- strontium phosphide (Sr3P2) [P-3m1], (10-10) facet, 13.2 Å film: HISS+SOC calculated band gap 0.54 eV
- potassium manganese chloride (KMnCl3) [I4/mcm], O dopant on a Cl site (O(Cl)) (2-fold site), 1 in 24: r2SCAN+rVV10 net spin moment of the cell 1 μB, largest spin moment on one atom 4.482 μB
- WMo2S6 [Cm]: HSE06+D3(BJ) calculated widest gap near the Fermi level 1.361 eV, calculated gap between filled and empty levels 1.361 eV
- Cs2SrMnBr6 [P-3m1], neutral Li interstitial, 30-atom cell: DFT-LDA net spin moment of the cell 14 μB, largest spin moment on one atom 4.404 μB
- SrLaSi4 [I-4m2], (100) facet, 6.6 Å film: HISS+SOC work function 3.46 eV
- Ni2AuCu8 [C2/m], (001) surface, 16.5 Å film: vdW-DF3-opt1 calculated band gap 0.00 eV
- SnB4O7 [Pmn21], Zn substituting for B (site 1 of 2), 1 in 16: DD-r2SCANH (remark: doubtful: a hybrid seldom loses a moment, so this one has probably kept a false state from its start) calculated widest gap near the Fermi level 4.537 eV, calculated gap between filled and empty levels 0.000 eV, net spin moment of the cell 0.000 μB, largest spin moment on one atom 0.000 μB
- rutile vanadium dioxide, (100) facet, 4.5 Å film: PBEsol+U net moment 0.33 μB per atom
- LiScSi2O6 [C2/c]: r2SCAN meta-GGA calculated smallest direct gap 5.759 eV
- FeNb2S6 [C2/m]: HSE06 hybrid DFT net moment 0.21 μB per atom
- Sc2NbSi2 [P4/mbm]: HSE06 hybrid DFT density of states within about 0.2 eV of the Fermi level 0.522 states/eV per atom
- SnSeS [Pc]: SevenNet-l3i5+D3(BJ) (machine-learned potential) volume 27.8 Å³ per atom